Computed values

With r²SCAN, we obtain for the (112̄0) facet of CoSrAsO₆ (P312, #149) (slab thickness = 4.9 Å) a highest spin moment of any atom of 1.162 μB.
With HISS, we obtain for MnScLi₂Se₄ (P2/m, #10) a highest spin moment of any atom of 4.294 μB.
With HSE06, we obtain for Ag substituting for Cd (next to 4 S) in Mg2Cd3S4Te (I-4m2) (1 in 15) a highest spin moment of any atom of 0.141 μB.
With BEEF-vdW, we obtain for Sn₃Co₂RuSc₃ (P6̄2m, #189) (remark: doubtful) a highest spin moment of any atom of 0.420 μB.
With r²SCAN, we obtain for Re substituting for Sc in wolframite-type ScTaO4 (P2/c) (1 in 4) (remark: doubtful: two programs disagree under PBEsol) a highest spin moment of any atom of 1.708 μB.
With AM05, we obtain for a W atom occupying a La lattice site (W_La) (site 1 of 2) in C-type La₂O₃ (1 in every 16 substituted) (remark: doubtful: differences from other cells or methods may come from unequal k-meshes, smearings or other settings) a highest spin moment of any atom of 2.108 μB.
With r²SCAN, we obtain for hexagonal Gd₂O₃ (P3̄m1, #164) a highest spin moment of any atom of 6.750 μB.
With PBEsol, we obtain for a Ti atom occupying a Cr lattice site (Ti_Cr) in TaCrCa₂O₆ (C2/m, #12) (1 in every 4 substituted) (remark: not the ground state) a highest spin moment of any atom of 2.307 μB.
With PBEsol, we obtain for a S atom occupying a F lattice site (S_F) in cubic TiRb₂F₆ (1 in every 24 substituted) (remark: doubtful: the result may have an error that comes from the set-up or the analysis) a highest spin moment of any atom of 0.658 μB.
Calculations on a neutral Ni monovacancy (V_Ni) in NiCoFe₂ (Cm, #8) (36-atom host supercell) with r²SCAN+rVV10 yield a highest spin moment of any atom of 2.920 μB.
With TM, we obtain for VPO4F (C2/c) a highest spin moment of any atom of 0.970 μB.
With HISS, we obtain for Co3Se4 (C2/m) a highest spin moment of any atom of 2.580 μB.
Calculations on the (1 0 0) facet of NiCs₂Cl₅ (I4mm, #107) (slab thickness = 10.8 Å) with HISS yield a highest spin moment of any atom of 1.077 μB.
With r²SCAN+rVV10, we obtain for the (1 0 0) facet of MnTl₂SiSe₄ (I4̄2m, #121) (slab thickness = 7.9 Å) (remark: not the ground state) a highest spin moment of any atom of 4.471 μB.
Calculations on the (100) surface of UNCl (P4/nmm) (7.6 Å film) with PBEsol yield a highest spin moment of any atom of 1.603 μB.
With r²SCAN, we obtain for AlGdF₆ (Fm3̄m, #225) a highest spin moment of any atom of 6.912 μB.
With HSE12, we obtain for the (101̄0) facet of GdKTe₂ (R3̄m, #166) (slab thickness = 7.7 Å) a highest spin moment of any atom of 7.090 μB.
With PBEsol, we obtain for the (1 1 0) facet of double perovskite NbHoBa₂O₆ (slab thickness = 11.9 Å) a highest spin moment of any atom of 3.850 μB.
With HSE06, we obtain for a P atom occupying a Se lattice site (P_Se) (site 2 of 2) in Hg₄SSe₃ (Pmn2₁, #31) (1 in every 12 substituted) a highest spin moment of any atom of 0.054 μB.
With PBEsol+SOC, we obtain for CeSeH (P6₃/mmc, #194) a highest spin moment of any atom of 0.833 μB and a largest orbital moment magnitude on any atom of 0.784 μB.
With r²SCAN, we obtain for the (0 0 1) facet of Zn₂Fe (I4₁/amd, #141) (slab thickness = 5.4 Å) a highest spin moment of any atom of 2.929 μB.
Calculations on the (0 0 1) facet of Cr₂ReO₆ (P4₂/mnm, #136) (slab thickness = 9.0 Å) with r²SCAN+rVV10 yield a highest spin moment of any atom of 2.556 μB.
Calculations on a Se atom occupying an Al lattice site (Se_Al) (site 1 of 2) in Al₄SrO₇ (C2/c, #15) (1 in every 8 substituted) with HSE06 (remark: doubtful: the result may have an error that comes from the set-up or the analysis) yield a highest spin moment of any atom of 0.219 μB.
With TASK, we obtain for BiMnS₂Br (C2/m, #12) (remark: not the ground state) a highest spin moment of any atom of 4.602 μB.
Calculations on the (10-11) surface of InCrO3 (R-3) (8.6 Å film) with r²SCAN yield a highest spin moment of any atom of 2.451 μB.
With r²SCAN, we obtain for the (0 1 0) facet of double perovskite MnCoLa₂O₆ (P2₁/c, #14) (slab thickness = 8.1 Å) a highest spin moment of any atom of 2.743 μB.
Calculations on a (110) film of Cs2CrF6 (about 13 Å thick, with Br for the outermost F) with HSE12 yield a highest spin moment of any atom of 2.431 μB.
Calculations on CrInCs₂I₆ (Fm3̄m, #225) with r²SCAN (remark: not the ground state) yield a highest spin moment of any atom of 3.269 μB.
With PBE0, we obtain for Mo substituting for Si in Ba3SiO5 (I4/mcm) (1 in 4) (remark: doubtful: differences from other cells or methods may come from unequal k-meshes, smearings or other settings) a highest spin moment of any atom of 1.002 μB.
Calculations on NbFeBa₂O₆ (Fm3̄m, #225) with r²SCAN (remark: not the ground state) yield a highest spin moment of any atom of 4.120 μB.
Calculations on FeRb₃O₃ (C2/m, #12) with MS0 yield a highest spin moment of any atom of 3.875 μB.
With r²SCAN, we obtain for VZrI₆ (P3̄1m, #162) (remark: not the ground state) a highest spin moment of any atom of 2.647 μB.